Simulation summary

NbPt6Ga in P4/mmm by DFT (r2SCAN) => magnetic moment 0.0 μB per atom
Ho6ZnS4 in Cmcm by r2SCAN+rVV10 (remark: 4f moments left out) => magnetic moment 0.0 μB per atom